First-principles data

Q: What does optB88-vdW on rev-vdW-DF2 geometries give for an ordered monolayer of the amine C4H11N (R-NH2 → RNH2*, R = butyl) on (111) face of bare copper (remark: this kind of calculation missed its lab check; at one density or more, not every molecule is bonded to the surface)?
A: The packing density with the lowest energy per molecule (out of 3.64, 4.55 and 5.21) is 3.64 molecules/nm².

Q: What does optB88-vdW on rev-vdW-DF2 geometries give for an ordered monolayer of the phosphonic acid C4H11O3P (R-PO(OH)2 → RPO3H* + H*, R = butyl, H* on a surface anion) on bare monoclinic HfO2(-111) (remark: this kind of calculation missed its lab check; at one density or more, a proton has passed between the heads, so the equation gives their average form; at one density or more, protons moved, so the layer isn't quite the equation's product)?
A: The packing density with the lowest energy per molecule (out of 2.29 and 4.58) is 2.29 molecules/nm².